{"formula": "α-cristobalite SiO2(101) with 4.9 single silanols per nm²", "case": "etch step (*O)2SiF2 + HCl(g) + NH3(g) → (*O)SiClF2 + *OH + NH3(g) (HCl breaking the Si-O back bond, with NH3 as the proton's relay; once the site has reacted with 1 HF), 1.63 nm² cell", "xc": "transition-state theory on HSE06-D3(BJ)//r2SCAN+rVV10 with a CCSD(T) cluster correction", "remark": "r2SCAN+rVV10 missed its lab check on barriers; a higher saddle may lie on the way; a proton is already shared or passed in the adsorbed state; the products lie above the transition state; the saddle covers only a later part of the step", "log10 of the rate constant of crossing the barrier in s⁻¹ (from the adsorbed state, 25 °C)": -11.3, "log10 of the rate constant of crossing the barrier in s⁻¹ (from the adsorbed state, 250 °C)": -1.1, "log10 of the rate constant of crossing the barrier in s⁻¹ (from the adsorbed state, 600 °C)": 4.4}